First-principles data

Formula  Case  Functional  Remark  Result
gas-phase reaction SnH3Ph → SnH2 + C6H6  -  PBE0-D3(BJ)  not checked against measurements  one-step activation enthalpy at 298 K 202.8 kJ/mol; ΔS‡ (298 K, 1 bar), one step -11 J/(mol K)
the gas-phase reaction SiCl3(CH2CH2CH3) + SiH(OSiH3)3 → SiHCl2(CH2CH2CH3) + SiCl(OSiH3)3  second reactant: a molecular model of a hydride; surface modeled: silica  r2SCAN-D4//ωB97X-D3(BJ)  not checked against measurements  enthalpy barrier at 298 K with respect to the free reactants on the singlet potential energy surface 158.5 kJ/mol
gas-phase reaction SiCl3(CH2CH2CH3) + SiF(OSiH3)3 → SiFCl2(CH2CH2CH3) + SiCl(OSiH3)3  second reactant: a molecular model of a fluoride; surface modeled: silica  PBE0-D3(BJ)//ωB97X-D3(BJ)  not checked against measurements  enthalpy barrier at 298 K with respect to the free reactants on the singlet potential energy surface 161.4 kJ/mol
gas-phase reaction Zn(dmap)2 + H2O → Zn(OH)(dmap) + Hdmap  dmap: 1-dimethylamino-2-propoxo  ωB97M-V//PBE0-D3(BJ)  not checked against measurements; the saddle lies below the separated products; the reactants first form a complex; the barrier from the reactants' complex may be much higher  Δ‡H (one step, 298 K, from separated reactants) -29.3 kJ/mol; one-step Gibbs activation energy at 298 K and 1 bar with respect to the free reactants 18 kJ/mol; one-step Gibbs activation energy at 500 K and 1 bar with respect to the free reactants 51 kJ/mol; one-step Gibbs activation energy at 700 K and 1 bar with respect to the free reactants 83 kJ/mol
the gas-phase protolysis Si(CH3)3(N(CH3)2) + HCl → SiCl(CH3)2(N(CH3)2) + CH4  -  r2SCAN-D4//ωB97X-D3(BJ)  the same calculation in ωB97M-V missed its lab check on activation energies  enthalpy barrier at 298 K with respect to the free reactants on the singlet potential energy surface 106.5 kJ/mol
gas-phase reaction Al(C2H5)2Cp → AlH(C2H5)Cp + C2H4  -  PBE0-D3(BJ)  the same calculation in ωB97M-V missed its lab check on main-group barriers  ΔH‡(298 K), single step 154.1 kJ/mol; entropy of activation at 298 K and 1 bar for a single step -12 J/(mol K)
gas-phase reaction TiF4 + H2O → TiF3(OH) + HF  -  PBE0-D3(BJ)  not checked against measurements; the saddle lies below the separated products; the barrier from the reactants' complex may be much higher  Δ‡H (one step, 298 K, from separated reactants) 30.9 kJ/mol; entropy of activation at 298 K and 1 bar (elementary step, from separated reactants) -131 J/(mol K)
gas-phase oxidative addition Ru(PhEt) + H2O → RuH(PhEt)(OH)  PhEt: ethylbenzene  PW6B95-D3(BJ)//ωB97X-D3(BJ) (ωB97X-V for some structures)  the same calculation in ωB97M-V missed its lab check on activation energies  enthalpy barrier at 298 K with respect to the free reactants on the singlet potential energy surface 23.7 kJ/mol